First-principles data

Formula  Space group  System  Method  Ionization energy [eV]
CoTeI  C2/m, monoclinic  freestanding sheet, 2 layers  rVV10  4.91
Ti2TeSe6  C2/m, monoclinic  freestanding sheet, 2 layers  HSE06+D3(BJ)  5.61